Calculated properties

crystal  symmetry  system  method  remark  result
ZrTi2C3  P-3m1  neutral vacancy on the Zr sublattice, 24 atoms per supercell  PBEsol  -  N(E) within ~0.4 eV of EF 0.298 states/eV per atom
PdNiGeSi  P2_1/m  neutral vacancy on the Ni sublattice, 32 atoms per supercell  r2SCAN  -  N(E) within ~0.4 eV of EF 0.314 states/eV per atom
MnPTe3  -  two-dimensional (2D) nanosheet  PBE  -  N(E) within ~0.4 eV of EF 0.470 states/eV per atom; electron spin polarization in an energy window around EF 27.61 %; largest on-site spin moment 3.948 μB
LuTe2  P4/nmm  neutral Te vacancy (5-fold site), 24-atom cell  PBE  doubtful  N(E) within ~0.4 eV of EF 0.306 states/eV per atom
PtPdCd2  C2/m  neutral vacancy on the Cd sublattice, 36 atoms per supercell  r2SCAN  -  N(E) within ~0.4 eV of EF 0.436 states/eV per atom
Ag4PdCuSn2  Pm  -  PBEsol  -  N(E) within ~0.4 eV of EF 0.310 states/eV per atom
Ru2CoNiAl4  R-3m  -  PBE  -  N(E) within ~0.4 eV of EF 0.253 states/eV per atom
W2Cr2PN3  P3m1  -  PBE  -  N(E) within ~0.4 eV of EF 0.660 states/eV per atom